Simulation summary

vdW-DF-cx run on CdNbI4 [No. 12] finished: density of states within about 0.2 eV of the Fermi energy = 0.713 states/eV per atom
r2SCAN run on ReCoY2CSi2 [No. 8] finished: density of states within about 0.2 eV of the Fermi energy = 0.384 states/eV per atom
PBEsol+SOC run on Cu2DySi2 [No. 139], -1% strain applied along the [001] axis (remark: doubtful: the cells may be in different spin or electronic states, so their differences needn't come from the stated change) finished: density of states within about 0.2 eV of the Fermi energy = 1.590 states/eV per atom, highest atom-resolved orbital moment mL in absolute value = 2.829 μB
r2SCAN run on CoZrNbSi2 [No. 12] finished: density of states within about 0.2 eV of the Fermi energy = 0.461 states/eV per atom
BEEF-vdW run on Pt2MoSe4Te2 [No. 8] (remark: doubtful: the average over energy may be far from the value at the Fermi level itself, and can even change the other way) finished: density of states within about 0.2 eV of the Fermi energy = 0.479 states/eV per atom
vdW-DF-C09 run on Ge4SSeTe2 [No. 121] finished: density of states within about 0.2 eV of the Fermi energy = 0.387 states/eV per atom
rMS-RPBEl run on Al5RuTi [No. 123], under biaxial strain of -1% in the (001) plane finished: density of states within about 0.2 eV of the Fermi energy = 0.389 states/eV per atom, strain energy = 2.183 meV atom⁻¹, average in-plane stress (tensile positive) = -2.129 GPa
HLE17 run on Sr4AuZn3 [Pmm2] finished: density of states within about 0.2 eV of the Fermi energy = 0.796 states/eV per atom